| Crystal | Space group | Case | Theory | Remark | Surface formation energy [J m-2] |
|---|---|---|---|---|---|
| Bi₂Pt | Pnnm | (110) facet, 8.6 Å film | DFT-HSE06 | doubtful: it includes the strain energy of another functional's geometry | 0.77 |
| Ge2Bi2Se5 | Cm | (010) surface, 11.5 Å film | DFT-HSE06 | doubtful: it includes the strain energy of another functional's geometry | 0.07 |